Computed values

KF3 (Im-3, cubic) was studied in PBE, where its largest atomic magnetic moment equals 0.62 Bohr magnetons, its μ_0M_s equals 0.26 T, its Fermi-level spin polarization magnitude equals 100 % and its energy of the lowest non-ferromagnetic order relative to the ferromagnetic state equals 0.0 meV per magnetic atom.

Within r2SCAN, ZrTiGe (P4/nmm, tetragonal) is found to have a largest atomic magnetic moment of 0.76 Bohr magnetons, a μ_0M_s of 0.19 T, a Fermi-level spin polarization magnitude of 12 % and an energy of the lowest non-ferromagnetic order relative to the ferromagnetic state of 1.6 meV per magnetic atom.

K3CrMn2P3 (Cmme) was studied in r2SCAN, where its largest atomic magnetic moment equals 3.86 Bohr magnetons, its μ_0M_s equals 0.00 T, its Fermi-level spin polarization magnitude equals 0.0 % and its energy of the lowest non-ferromagnetic order relative to the ferromagnetic state equals -339.7 meV per magnetic atom.

ordered Hf0.5Zr0.5Co (Fm-3m, cubic) was studied in PBEsol (remark: the magnetic order is undecided), where its largest atomic magnetic moment equals 0.38 Bohr magnetons, its μ_0M_s equals 0.00 T, its Fermi-level spin polarization magnitude equals 0.0 % and its energy of the lowest non-ferromagnetic order relative to the ferromagnetic state equals -1 meV per magnetic atom.

K2CoTe2 (Ibam) was studied in r2SCAN, where its largest atomic magnetic moment equals 2.28 Bohr magnetons, its μ_0M_s equals 0.00 T and its energy of the lowest non-ferromagnetic order relative to the ferromagnetic state equals -116 meV per magnetic atom.

U3Ni6Si2 (Im-3m, cubic) was studied in r2SCAN (remark: the magnetic order is undecided), where its largest atomic magnetic moment equals 1.71 Bohr magnetons, its μ_0M_s equals 0.00 T, its Fermi-level spin polarization magnitude equals 0.0 % and its energy of the lowest non-ferromagnetic order relative to the ferromagnetic state equals -26 meV per magnetic atom.

Fe8Ru3Ir5 (Pm-3m) was studied in r2SCAN, where its largest atomic magnetic moment equals 3.33 Bohr magnetons, its μ_0M_s equals 0.00 T, its Fermi-level spin polarization magnitude equals 0.0 % and its energy of the lowest non-ferromagnetic order relative to the ferromagnetic state equals -55 meV per magnetic atom.

Within r2SCAN, LiMnP (P4/nmm, tetragonal) is found to have a largest atomic magnetic moment of 3.83 Bohr magnetons, a μ_0M_s of 0.00 T and an energy of the lowest non-ferromagnetic order relative to the ferromagnetic state of -525.9 meV per magnetic atom.

GdHfH4 (P4/mmm, tetragonal) was studied in r2SCAN, where its largest atomic magnetic moment equals 6.89 Bohr magnetons, its μ_0M_s equals 1.36 T, its Fermi-level spin polarization magnitude equals 22 % and its energy of the lowest non-ferromagnetic order relative to the ferromagnetic state equals 8 meV per magnetic atom.

Within r2SCAN, europium(II) carbonate (P21/m, monoclinic) (remark: the magnetic order is undecided) is found to have a largest atomic magnetic moment of 6.76 Bohr magnetons, a μ_0M_s of 1.24 T and an energy of the lowest non-ferromagnetic order relative to the ferromagnetic state of 1 meV per magnetic atom.

Within r2SCAN, Sc2FeH2 (I4/mmm, tetragonal) is found to have a largest atomic magnetic moment of 2.75 Bohr magnetons, a μ_0M_s of 0.00 T, a Fermi-level spin polarization magnitude of 0.0 % and an energy of the lowest non-ferromagnetic order relative to the ferromagnetic state of -29 meV per magnetic atom.

Within r2SCAN+rVV10, Cs2SbBr2Cl4 (P4/mmm, tetragonal) (remark: the magnetic order is undecided) is found to have a largest atomic magnetic moment of 0.15 Bohr magnetons, a μ_0M_s of 0.01 T, a Fermi-level spin polarization magnitude of 13 % and an energy of the lowest non-ferromagnetic order relative to the ferromagnetic state of 2 meV per magnetic atom.